First-principles data

Compound & System & Theory & Remark & Result \\
\hline
polar orthorhombic (Pca21) Hf0.5Zr0.5O2 with Ga on 6.25% of the cation sites and compensating vacancies on 1.56% of the O sites & (001) film at -3% biaxial strain, one quasi-random Hf15Zr15Ga2O63 cell, single domain, axis 1 the long one and 3 along the polarization as counted from fluorite & r²SCAN+rVV10 & not checked against measurements & piezoelectric constant e$_{31}$ -0.11 C/m²; piezoelectric constant e$_{32}$ -1.81 C/m²; piezoelectric constant e$_{15}$ 0.13 C/m²; piezoelectric constant e$_{24}$ 1.01 C/m² \\
Ga/F co-substituted polar orthorhombic ZrO$_2$, Ga at 12.5% of the cation sublattice and F at 6.25% of the anion sublattice & fully relaxed (zero stress), one Zr$_{28}$Ga$_4$O$_{60}$F$_4$ SQS realization, single ferroelectric domain, Voigt axes 1 ∥ long lattice vector and 3 ∥ P counted from fluorite & HSE06 hybrid DFT & not checked against measurements & piezoelectric constant e$_{31}$ -1.44 C/m²; piezoelectric constant e$_{32}$ -1.04 C/m²; piezoelectric constant e$_{15}$ 0.29 C/m²; piezoelectric constant e$_{24}$ 0.83 C/m² \\
Sc-doped wurtzite ZnO with Sc on 4.17% of cation sites and charge-compensating vacancies on 2.08% of cation sites & zero pressure, one Zn$_{45}$Sc$_2$O$_{48}$ SQS, single-domain state & r2SCAN meta-GGA & not checked against measurements & piezoelectric constant e$_{31}$ -0.46 C/m²; piezoelectric constant e$_{15}$ -0.47 C/m²; e$_{31}$,eff of a substrate-clamped thin film -1.94 C/m² \\
Y-doped wurtzite ZnO with Y on 8.33% of cation sites and charge-compensating vacancies on 4.17% of cation sites & zero pressure, one Zn$_{42}$Y$_4$O$_{48}$ SQS, single-domain state & HSE06 hybrid DFT & not checked against measurements & piezoelectric constant e$_{31}$ -0.95 C/m²; piezoelectric constant e$_{15}$ -0.58 C/m²; e$_{31}$,eff of a substrate-clamped thin film -0.98 C/m² \\
polar orthorhombic (Pca21) HfO2 with Sc on 6.25% of the cation sites and compensating vacancies on 1.56% of the O sites & (111) film at +3% biaxial strain, one quasi-random Hf30Sc2O63 cell, single domain, axis 1 the long one and 3 along the polarization as counted from fluorite & r2SCAN meta-GGA & not checked against measurements & piezoelectric constant e$_{31}$ -6.45 C/m²; piezoelectric constant e$_{32}$ -3.57 C/m²; piezoelectric constant e$_{15}$ -0.86 C/m²; piezoelectric constant e$_{24}$ 0.54 C/m² \\
polar orthorhombic (Pca21) ZrO$_2$ with Mg on 3.12% of the cation sites and compensating vacancies on 1.56% of the O sites & coherently strained (001) film, -2% biaxial, disorder represented by one Zr$_{31}$MgO$_{63}$ quasirandom cell, single ferroelectric domain, 1-axis long, 3-axis parallel to the fluorite-referenced polarization & r²SCAN+rVV10 & not checked against measurements & piezoelectric constant e$_{31}$ -0.56 C/m²; piezoelectric constant e$_{32}$ -1.95 C/m²; piezoelectric constant e$_{15}$ -0.03 C/m²; piezoelectric constant e$_{24}$ 0.86 C/m² \\
AlN (wurtzite), Mg content 25% and Ta content 12.5% of cation sites & (0001) film, +3% biaxial strain, one Al$_{30}$Mg$_{12}$Ta$_6$N$_{48}$ SQS, single-domain & r²SCAN+rVV10 & not checked against measurements & piezoelectric constant e$_{31}$ -0.45 C/m²; piezoelectric constant e$_{15}$ -0.07 C/m²; e$_{31}$,eff of a substrate-clamped thin film -3.39 C/m² \\
Pca2₁ Hf$_{0.5}$Zr$_{0.5}$O$_2$ & coherently strained (101) film, +3% biaxial, disorder represented by one Hf$_{16}$Zr$_{16}$O$_{64}$ quasirandom cell, single ferroelectric domain, 1-axis long, 3-axis parallel to the fluorite-referenced polarization & DFT (PBEsol) & not checked against measurements & piezoelectric constant e$_{31}$ -3.99 C/m²; piezoelectric constant e$_{32}$ -2.58 C/m²; piezoelectric constant e$_{15}$ -0.47 C/m²; piezoelectric constant e$_{24}$ 0.80 C/m² \\
polar orthorhombic (Pca21) HfO$_2$ with Gd on 12.5% of the cation sites and compensating vacancies on 3.12% of the O sites & coherently strained (001) film, -2% biaxial, disorder represented by one Hf$_{28}$Gd$_4$O$_{62}$ quasirandom cell, single ferroelectric domain, 1-axis long, 3-axis parallel to the fluorite-referenced polarization & r2SCAN meta-GGA & not checked against measurements & piezoelectric constant e$_{31}$ -0.03 C/m²; piezoelectric constant e$_{32}$ -1.16 C/m²; piezoelectric constant e$_{15}$ 0.35 C/m²; piezoelectric constant e$_{24}$ 0.78 C/m² \\
polar orthorhombic (Pca21) Hf$_{0.5}$Zr$_{0.5}$O$_2$ with Sc on 18.8% of the cation sites and compensating vacancies on 4.69% of the O sites & fully relaxed (zero stress), one Hf$_{13}$Zr$_{13}$Sc$_6$O$_{61}$ SQS realization, single ferroelectric domain, Voigt axes 1 ∥ long lattice vector and 3 ∥ P counted from fluorite & r2SCAN meta-GGA & not checked against measurements; the polar phase is strongly distorted; a more distorted form of the stress-free polar phase is lower & piezoelectric constant e$_{31}$ 1.20 C/m²; piezoelectric constant e$_{32}$ -0.65 C/m²; piezoelectric constant e$_{15}$ 0.44 C/m²; piezoelectric constant e$_{24}$ 1.10 C/m² \\
polar orthorhombic (Pca21) ZrO$_2$ with Gd on 6.25% of the cation sites and compensating vacancies on 1.56% of the O sites & coherently strained (001) film, -3% biaxial, disorder represented by one Zr$_{30}$Gd$_2$O$_{63}$ quasirandom cell, single ferroelectric domain, 1-axis long, 3-axis parallel to the fluorite-referenced polarization & DFT (PBEsol) & not checked against measurements & piezoelectric constant e$_{31}$ 1.20 C/m²; piezoelectric constant e$_{32}$ -2.03 C/m²; piezoelectric constant e$_{15}$ 0.29 C/m²; piezoelectric constant e$_{24}$ 1.24 C/m² \\
Hf$_{0.5}$Zr$_{0.5}$O$_2$:Ce (Pca2₁, Ce on 25% of cation sites) & fully relaxed (zero stress), one Hf$_{12}$Zr$_{12}$Ce$_8$O$_{64}$ SQS realization, single ferroelectric domain, Voigt axes 1 ∥ long lattice vector and 3 ∥ P counted from fluorite & HSE06 hybrid DFT & not checked against measurements; the polar phase is strongly distorted & piezoelectric constant e$_{31}$ -1.14 C/m²; piezoelectric constant e$_{32}$ -1.20 C/m²; piezoelectric constant e$_{15}$ -0.18 C/m²; piezoelectric constant e$_{24}$ 0.63 C/m² \\
GaN (wurtzite), Li content 8.33% and P content 8.33% of cation sites & zero pressure, one Ga$_{40}$Li$_4$P$_4$N$_{48}$ SQS, single-domain state & r²SCAN+rVV10 & not checked against measurements & piezoelectric constant e$_{31}$ -0.43 C/m²; piezoelectric constant e$_{15}$ -0.26 C/m²; e$_{31}$,eff of a substrate-clamped thin film -0.56 C/m² \\
polar orthorhombic (Pca21) ZrO$_2$ with Al on 6.25% of the cation sites and compensating vacancies on 1.56% of the O sites & coherently strained (111) film, -1% biaxial, disorder represented by one Zr$_{30}$Al$_2$O$_{63}$ quasirandom cell, single ferroelectric domain, 1-axis long, 3-axis parallel to the fluorite-referenced polarization & DFT-LDA & not checked against measurements & piezoelectric constant e$_{31}$ 0.44 C/m²; piezoelectric constant e$_{32}$ -3.40 C/m²; piezoelectric constant e$_{15}$ 0.36 C/m²; piezoelectric constant e$_{24}$ 1.12 C/m² \\
polar orthorhombic (Pca21) Hf0.5Zr0.5O2 with Si on 6.25% of the cation sites & (001) film at -3% biaxial strain, one quasi-random Hf15Zr15Si2O64 cell, single domain, axis 1 the long one and 3 along the polarization as counted from fluorite & r²SCAN+rVV10 & not checked against measurements & piezoelectric constant e$_{31}$ -0.67 C/m²; piezoelectric constant e$_{32}$ -1.71 C/m²; piezoelectric constant e$_{15}$ 0.05 C/m²; piezoelectric constant e$_{24}$ 0.85 C/m² \\
Pca2₁ HfO$_2$ & film orientation (101), biaxial strain +3%, domain state: single, tensor axes: 1 = long axis, 3 = P direction from the fluorite reference & r²SCAN+rVV10 & not checked against measurements & piezoelectric constant e$_{31}$ -3.72 C/m²; piezoelectric constant e$_{32}$ -2.13 C/m²; piezoelectric constant e$_{15}$ -0.56 C/m²; piezoelectric constant e$_{24}$ 0.62 C/m² \\
polar orthorhombic (Pca21) Hf$_{0.5}$Zr$_{0.5}$O$_2$ with Sm on 12.5% of the cation sites and compensating vacancies on 3.12% of the O sites & fully relaxed (zero stress), one Hf$_{14}$Zr$_{14}$Sm$_4$O$_{62}$ SQS realization, single ferroelectric domain, Voigt axes 1 ∥ long lattice vector and 3 ∥ P counted from fluorite & DFT (PBEsol) & not checked against measurements; the polar phase is strongly distorted & piezoelectric constant e$_{31}$ 0.31 C/m²; piezoelectric constant e$_{32}$ -0.42 C/m²; piezoelectric constant e$_{15}$ 0.28 C/m²; piezoelectric constant e$_{24}$ 0.89 C/m² \\
AlN (wurtzite), Be content 12.5% and Zr content 12.5% of cation sites & zero pressure, one Al$_{36}$Be$_6$Zr$_6$N$_{48}$ SQS, single-domain state & DFT (PBEsol) & not checked against measurements; linear only in small strains & piezoelectric constant e$_{31}$ -0.79 C/m²; piezoelectric constant e$_{15}$ -0.26 C/m²; e$_{31}$,eff of a substrate-clamped thin film -1.93 C/m² \\
orthorhombic Pca2_1 HfO$_2$ with Y and Si on 12.5% and 6.25% of the cation sites and compensating V_O on 3.12% of the O sites & fully relaxed (zero stress), one Hf$_{26}$Y$_4$Si$_2$O$_{62}$ SQS realization, single ferroelectric domain, Voigt axes 1 ∥ long lattice vector and 3 ∥ P counted from fluorite & HSE06 hybrid DFT & not checked against measurements; the polar phase is strongly distorted & piezoelectric constant e$_{31}$ -2.14 C/m²; piezoelectric constant e$_{32}$ -2.07 C/m²; piezoelectric constant e$_{15}$ -0.08 C/m²; piezoelectric constant e$_{24}$ 0.81 C/m² \\
AlN (wurtzite), Mg content 33.3% and V content 16.7% of cation sites & zero pressure, one Al$_{24}$Mg$_{16}$V$_8$N$_{48}$ SQS, single-domain state & r2SCAN meta-GGA & not checked against measurements & piezoelectric constant e$_{31}$ -0.48 C/m²; piezoelectric constant e$_{15}$ -0.14 C/m²; e$_{31}$,eff of a substrate-clamped thin film -1.53 C/m² \\
polar orthorhombic (Pca21) ZrO$_2$ with Lu on 12.5% of the cation sites and compensating vacancies on 3.12% of the O sites & fully relaxed (zero stress), one Zr$_{28}$Lu$_4$O$_{62}$ SQS realization, single ferroelectric domain, Voigt axes 1 ∥ long lattice vector and 3 ∥ P counted from fluorite & r²SCAN+rVV10 & not checked against measurements & piezoelectric constant e$_{31}$ 0.28 C/m²; piezoelectric constant e$_{32}$ -1.41 C/m²; piezoelectric constant e$_{15}$ 0.00 C/m²; piezoelectric constant e$_{24}$ 1.04 C/m² \\
polar orthorhombic (Pca21) Hf$_{0.5}$Zr$_{0.5}$O$_2$ with Tb on 12.5% of the cation sites and compensating vacancies on 3.12% of the O sites & fully relaxed (zero stress), one Hf$_{14}$Zr$_{14}$Tb$_4$O$_{62}$ SQS realization, single ferroelectric domain, Voigt axes 1 ∥ long lattice vector and 3 ∥ P counted from fluorite & DFT (PBEsol) & not checked against measurements & piezoelectric constant e$_{31}$ 0.09 C/m²; piezoelectric constant e$_{32}$ -1.04 C/m²; piezoelectric constant e$_{15}$ 0.24 C/m²; piezoelectric constant e$_{24}$ 0.77 C/m² \\
polar orthorhombic (Pca21) HfO$_2$ with Ca on 3.12% of the cation sites and compensating vacancies on 1.56% of the O sites & coherently strained (111) film, +3% biaxial, disorder represented by one Hf$_{31}$CaO$_{63}$ quasirandom cell, single ferroelectric domain, 1-axis long, 3-axis parallel to the fluorite-referenced polarization & r²SCAN+rVV10 & not checked against measurements & piezoelectric constant e$_{31}$ -2.77 C/m²; piezoelectric constant e$_{32}$ -1.94 C/m²; piezoelectric constant e$_{15}$ -0.43 C/m²; piezoelectric constant e$_{24}$ 0.74 C/m² \\
ZrO$_2$:Ti (Pca2₁, Ti on 6.25% of cation sites) & coherently strained (001) film, -3% biaxial, disorder represented by one Zr$_{30}$Ti$_2$O$_{64}$ quasirandom cell, single ferroelectric domain, 1-axis long, 3-axis parallel to the fluorite-referenced polarization & DFT (PBEsol) & not checked against measurements & piezoelectric constant e$_{31}$ -0.71 C/m²; piezoelectric constant e$_{32}$ -2.20 C/m²; piezoelectric constant e$_{15}$ -0.03 C/m²; piezoelectric constant e$_{24}$ 1.02 C/m² \\